{"formula": "stepped Si(001)-(2×1) with rebonded SB steps, H-terminated except at the reaction site", "case": "reaction NH3(g) → NH2* + H* (dissociative adsorption) at the two atoms of the upper terrace's last dimer (bare Si and bare Si), lateral cell area of 4.73 nm²", "xc": "HSE06-D3(BJ)//r2SCAN+rVV10 with a CCSD(T) cluster correction", "remark": "not checked against measurements", "adsorption energy before reaction (negative if bound) [eV]": -1.13, "reaction energy (from the separated reactants to the product) [eV]": -2.22}
{"formula": "hydroxylated bixbyite In2O3(111) surface with a bridging OH density of 3.4 nm⁻²", "case": "reaction O-H* + GaEt3 → O-GaEt2* + C2H6 (first ligand exchange), lateral cell area of 1.78 nm²", "xc": "HSE06-D3(BJ)//r2SCAN+rVV10", "remark": "not checked against measurements", "adsorption energy before reaction (negative if bound) [eV]": -1.69, "reaction energy (from the separated reactants to the separated products) [eV]": -2.24, "reaction energy (from the separated reactants to the separated products, at the best site found) [eV]": -2.36, "reaction energy (from the separated reactants to the adsorbed products, before desorption) [eV]": -2.58, "desorption energy of the gaseous product [eV]": 0.34}
{"formula": "clean Ge(001)-2×1", "case": "reaction SiH3CH3(g) → SiH2CH3* + H* (dissociative adsorption) at the two atoms of one dimer (bare Ge and bare Ge), 2.56 nm² cell", "xc": "RPBE//r2SCAN+rVV10", "remark": "not checked against measurements", "adsorption energy before reaction (negative if bound) [eV]": 0.27, "reaction energy (from the separated reactants to the product) [eV]": -0.79}
{"formula": "α-cristobalite SiO2(101) surface with 4.9 single silanols/nm²", "case": "etch step (*O)3SiF + HBr(g) → (*O)2SiBrF + *OH (HBr breaking the Si-O back bond), 1.63 nm² slab model", "xc": "RPBE//r2SCAN+rVV10", "remark": "not checked against measurements", "adsorption energy before reaction (negative if bound) [eV]": -0.05, "reaction energy (from the separated reactants to the product) [eV]": 1.42, "reaction energy (from the separated reactants to the product, at the best site found) [eV]": 0.65}
{"formula": "hydrogen-passivated (2×1) reconstruction of the silicon (001) surface, outside the reaction site", "case": "reaction SiHCl3(g) → SiHCl2* + Cl* (dissociative adsorption; SiHCl2 goes to the P atom and Cl to the Si atom) at the two atoms of one dimer (bare Si and bare P), lateral cell area of 2.36 nm²", "xc": "rev-vdW-DF2//r2SCAN+rVV10", "remark": "not checked against measurements", "adsorption energy before reaction (negative if bound) [eV]": -0.37, "reaction energy (from the separated reactants to the product) [eV]": -0.73}
{"formula": "pristine α-Al2O3(0001)", "case": "etch step CHF3(g) → CF2 (near the surface, with no covalent bond to it) + F (on 1 Al) + H (on 1 O) (CHF3 breaking its C-F bond), A = 1.37 nm² per surface cell", "xc": "ωB97M-V//r2SCAN+rVV10", "remark": "not checked against measurements", "adsorption energy before reaction (negative if bound) [eV]": -0.81, "reaction energy (from the separated reactants to the product) [eV]": -0.23}
{"formula": "H-covered AlN(0001)", "case": "reaction NH3(g) + H* → NH2* + H2(g) (exchange with a surface group; the molecule's H atom bonds to the surface group's H atom, and the rest of the molecule stays on the surface) at a surface Al atom, H on three top atoms in four, 1.00 nm² cell", "xc": "HSE06-D3(BJ)//r2SCAN+rVV10", "remark": "not checked against measurements", "adsorption energy before reaction (negative if bound) [eV]": -2.74, "reaction energy (from the separated reactants to the separated products) [eV]": -1.47, "reaction energy (from the separated reactants to the adsorbed products, before desorption) [eV]": -1.89, "desorption energy of the gaseous product [eV]": 0.42}
{"formula": "fluorinated wz-ZnO(10-10), 11.9 F nm⁻²", "case": "ligand transfer F* + HCOOH → HCOO* + HF, which hands HCOO to a top Zn atom (originally bonded to 4 F and 1 O), A = 1.34 nm² per surface cell", "xc": "r2SCAN+rVV10", "remark": "not checked against measurements; the surface is metastable, as it has a lower form", "adsorption energy before reaction (negative if bound) [eV]": -1.19, "reaction energy (from the separated reactants to the separated products) [eV]": -0.22, "reaction energy (from the separated reactants to the adsorbed products, before desorption) [eV]": -0.75, "desorption energy of the gaseous product [eV]": 0.54}
{"formula": "amorphous HfO2 with 6.7 F per nm²", "case": "ligand transfer F* + SnCl4 → Cl* + SnFCl3, which hands Cl to a top Hf atom (originally bonded to 5 F and 1 O), 1.19 nm² cell", "xc": "HSE06-D3(BJ)//r2SCAN+rVV10", "remark": "not checked against measurements; one patch of a glass that a learned potential made; the surface is metastable, as it has a lower form", "adsorption energy before reaction (negative if bound) [eV]": -1.27, "reaction energy (from the separated reactants to the separated products) [eV]": 0.57, "reaction energy (from the separated reactants to the adsorbed products, before desorption) [eV]": -0.60, "desorption energy of the gaseous product [eV]": 1.17}
{"formula": "bare rutile TiO2(110)", "case": "ligand transfer O* + Hacac → O-H* + acac*, which hands acac to a top Ti atom (originally bonded to 5 O), 1.15 nm² cell", "xc": "r2SCAN+rVV10", "remark": "not checked against measurements; sensitive to the slab's thickness", "adsorption energy before reaction (negative if bound) [eV]": -1.70, "reaction energy (from the separated reactants to the product) [eV]": -2.28}
{"formula": "β-phase Si3N4(0001) with mixed surface termination, 6.0 NH2 plus 6.0 NH per nm²", "case": "etch step (*N)2(*NH)Si(NH2) + FNO(g) → (*N)2(*NH)SiF + NH2(NO)(g) (FNO replacing NH2), A = 1.50 nm² per surface cell", "xc": "r2SCAN+rVV10", "remark": "not checked against measurements", "adsorption energy before reaction (negative if bound) [eV]": -0.43, "reaction energy (from the separated reactants to the separated products) [eV]": -1.59, "reaction energy (from the separated reactants to the adsorbed products, before desorption) [eV]": -2.14, "desorption energy of the gaseous product [eV]": 0.55}
{"formula": "GaN(10-10), with one F on each top Ga and one H on each top N", "case": "etch step *NH + HCl(g) → Cl (on 1 Ga) + *NH-H (HCl splitting its H-Cl bond), 0.99 nm² cell", "xc": "rev-vdW-DF2//r2SCAN+rVV10", "remark": "not checked against measurements", "adsorption energy before reaction (negative if bound) [eV]": -0.42, "reaction energy (from the separated reactants to the product) [eV]": 1.01}
{"formula": "O(2×1)/Mo(110) (θ = 0.50 ML, threefold hollow)", "case": "reaction N2H4 → NHNH2* + H* (dissociative adsorption), lateral cell area of 1.12 nm²", "xc": "rev-vdW-DF2//r2SCAN+rVV10", "remark": "not checked against measurements", "adsorption energy before reaction (negative if bound) [eV]": -1.58, "reaction energy (from the separated reactants to the product) [eV]": -1.66, "reaction energy (from the separated reactants to the product, at the best site found) [eV]": -2.41}
{"formula": "Si0.5Ge0.5(100) 2×1 with a single F bonded to each dimer atom", "case": "etch step (*Ge)(*Si)SiF2 + F2(g) → (*Si)SiF3 + *GeF (F2 breaking the Si-Ge back bond; once the site has reacted with 1 F2), site with one Si initially bonded to two F (1.59, 1.59 Å), one Si (2.34 Å) and one Ge (2.38 Å), cell area 1.22 nm²", "xc": "r2SCAN+rVV10", "remark": "not checked against measurements; one random arrangement of the alloy", "adsorption energy before reaction (negative if bound) [eV]": -0.19, "reaction energy (from the separated reactants to the product) [eV]": -7.09, "reaction energy (from the separated reactants to the product, at the best site found) [eV]": -7.22}
{"formula": "otherwise pristine GaP(001)-2×4 in the mixed-dimer model", "case": "reaction H2(g) + CH3* → H* + CH4(g) (exchange with a surface group; the molecule's H atom bonds to the surface group's C atom, and the rest of the molecule stays on the surface) at a surface Ga atom, co-adsorbed H on an adjacent P, slab supercell with 2.36 nm² surface area per side", "xc": "r2SCAN+rVV10", "remark": "not checked against measurements", "adsorption energy before reaction (negative if bound) [eV]": -0.05, "reaction energy (from the separated reactants to the separated products) [eV]": -0.40, "reaction energy (from the separated reactants to the adsorbed products, before desorption) [eV]": -0.51, "desorption energy of the gaseous product [eV]": 0.12}
{"formula": "clean Si(001)-2×1, with one C atom just under the site", "case": "reaction SiH3CH3(g) → SiH2CH3* + H* (dissociative adsorption) at the two atoms of one dimer (bare Si and bare Si), 2.36 nm² cell", "xc": "rev-vdW-DF2//r2SCAN+rVV10", "remark": "not checked against measurements", "adsorption energy before reaction (negative if bound) [eV]": -0.56, "reaction energy (from the separated reactants to the product) [eV]": -2.24}
{"formula": "AlF3/α-AlF3(01-12) with one AlF3 unit added", "case": "ligand transfer F* + Hacac → acac* + HF, which hands acac to the added Al atom (originally bonded to 5 F), A = 1.92 nm² per surface cell", "xc": "ωB97M-V//r2SCAN+rVV10", "remark": "not checked against measurements", "adsorption energy before reaction (negative if bound) [eV]": -2.29, "reaction energy (from the separated reactants to the separated products) [eV]": -0.76, "reaction energy (from the separated reactants to the adsorbed products, before desorption) [eV]": -1.50, "desorption energy of the gaseous product [eV]": 0.75, "reaction energy (from the separated reactants to the separated products, in the surface's lowest form found) [eV]": -0.93}
{"formula": "hydroxylated β-Ga2O3(010), with 5.8 terminal OH and 5.8 bridging OH per nm²", "case": "reaction O-H* + ZnMe2 → O-ZnMe* + CH4 (first ligand exchange), 1.37 nm² cell", "xc": "r2SCAN+rVV10", "remark": "not checked against measurements", "adsorption energy before reaction (negative if bound) [eV]": -0.80, "reaction energy (from the separated reactants to the separated products) [eV]": -2.00, "reaction energy (from the separated reactants to the adsorbed products, before desorption) [eV]": -2.16, "desorption energy of the gaseous product [eV]": 0.16}
{"formula": "TiN(111), with a full layer of NH in the places of the next N", "case": "reaction N-H* + InMe3 → N-InMe2* + CH4 (first ligand exchange), lateral cell area of 0.93 nm²", "xc": "r2SCAN+rVV10", "remark": "not checked against measurements", "adsorption energy before reaction (negative if bound) [eV]": -0.74, "reaction energy (from the separated reactants to the separated products) [eV]": -1.37, "reaction energy (from the separated reactants to the adsorbed products, before desorption) [eV]": -1.58, "desorption energy of the gaseous product [eV]": 0.20}
{"formula": "clean MgO(100)", "case": "reaction SiMe3(NMe2) → SiMe3* + NMe2* (dissociative adsorption), lateral cell area of 1.41 nm²", "xc": "r2SCAN+rVV10", "remark": "not checked against measurements", "adsorption energy before reaction (negative if bound) [eV]": -0.87, "reaction energy (from the separated reactants to the product) [eV]": 0.26}
{"formula": "uncovered Ru(0001) surface", "case": "reaction Hf(NMe2)4 → Hf(NMe2)3* + NMe2* (dissociative adsorption), lateral cell area of 1.01 nm²", "xc": "r2SCAN+rVV10", "remark": "not checked against measurements", "adsorption energy before reaction (negative if bound) [eV]": -4.00, "reaction energy (from the separated reactants to the product) [eV]": -3.41, "reaction energy (from the separated reactants to the product, at the best site found) [eV]": -4.07}
{"formula": "hydroxylated monoclinic ZrO2(001), with 7.5 bridging OH per nm²", "case": "reaction O-H* + ZrCp(NMe2)3 → O-Zr(C5H5)(NMe2)2* + HNMe2 (first ligand exchange), 1.07 nm² cell", "xc": "HSE06-D3(BJ)//r2SCAN+rVV10", "remark": "not checked against measurements", "adsorption energy before reaction (negative if bound) [eV]": -1.56, "reaction energy (from the separated reactants to the separated products) [eV]": -1.94, "reaction energy (from the separated reactants to the separated products, at the best site found) [eV]": -2.53, "reaction energy (from the separated reactants to the adsorbed products, before desorption) [eV]": -1.66}
{"formula": "clean Si(001)-2×1 with one As atom just underneath the site", "case": "reaction Si2H6(g) → Si2H5* + H* (dissociative adsorption) at the two atoms of one dimer (bare Si and bare Si), lateral cell area of 2.36 nm²", "xc": "RPBE//r2SCAN+rVV10", "remark": "not checked against measurements", "adsorption energy before reaction (negative if bound) [eV]": 0.19, "reaction energy (from the separated reactants to the product) [eV]": -1.44}
{"formula": "beta-ZrF4 (100)", "case": "ligand transfer F* + TiCl4 → Cl* + TiFCl3, which hands Cl to a top Zr atom (originally bonded to 6 F), A = 1.54 nm² per surface cell", "xc": "ωB97M-V//r2SCAN+rVV10", "remark": "not checked against measurements", "adsorption energy before reaction (negative if bound) [eV]": -0.94, "reaction energy (from the separated reactants to the separated products) [eV]": 0.03, "reaction energy (from the separated reactants to the adsorbed products, before desorption) [eV]": -0.58, "desorption energy of the gaseous product [eV]": 0.61}